Computed values

Calculations on V$_2$OF$_7$ (Pc) with r2SCAN+U+rVV10 shifted to the HSE06 gap yield a long-wavelength refractive index of 1.83, an optical permittivity ε$_{opt}$ of 3.35, a refractive index at a wavelength of 589 nm of 1.88, a Δn(λ → ∞) of 0.115, a birefringence Δn at 589 nm of 0.133 and an Abbe value of 20.
Calculations on Sc5PS4 (Immm) with DFT-r2SCAN yield a scandium 3d occupation number per atom of 1.9, a normalized first moment of the occupied Sc 3d projected density of states about E$_F$ of -3.64 eV, a phosphorus 3p occupation number per atom of 4.1, a normalized first moment of the occupied P 3p projected density of states about E$_F$ of -3.68 eV, a sulfur 3p occupation number per atom of 4.8 and a normalized first moment of the occupied S 3p projected density of states about E$_F$ of -5.58 eV.